First-principles data

Compound & Symmetry & Method & Elastic compliance sum S$_{11}$ + S$_{12}$ at 0 K [1/TPa] & 0 K compliance matrix element S$_{13}$ [1/TPa] & 0 K compliance matrix element S$_{33}$ [1/TPa] \\
\hline
kesterite Cu2ZnGeS4 & I-4 & DFT-r2SCAN & 10.2 & -5.98 & 15.9 \\